First-principles data

PdPtSe4 (space group P21/c); DFT (PBEsol); avg. distance from Pd to its 6 NNs 2.555 Å; avg. distance from Pt to its 6 NNs 2.534 Å
La4Ir4Zn3Pd (space group P2/m); DFT (r2SCAN); avg. distance from Pd to its 6 NNs 2.748 Å; avg. distance from Zn to its 6 NNs 2.665 Å
Y3Cu2Pd2Ga4 (space group Cm); DFT (r2SCAN); avg. distance from Pd to its 6 NNs 2.699 Å; avg. distance from Cu to its 6 NNs 2.670 Å